DFT results

compound & system & theory & remark & energy of reaction for passivation, atoms referenced to F2 molecules, Fermi energy at midgap of a-InGaZnO4 (negative = exothermic) [eV] & passivation energy relative to HF less 1/2 H2, EF at midgap of amorphous InGaZnO4 (negative if exothermic) [eV] \\
\hline
an O vacancy with added F near the interface of amorphous SiO2 on amorphous InGaZnO4 & 2.2 Å into the amorphous InGaZnO4 from interface 1 & r²SCAN & one site in one model; a lower structure may be missing; not checked against measurements & -4.00 & -1.18 \\